Calculated properties

BiPuTe (space group I4/mmm) by r²SCAN+rVV10 → formation energy from the elements -1.03 eV per atom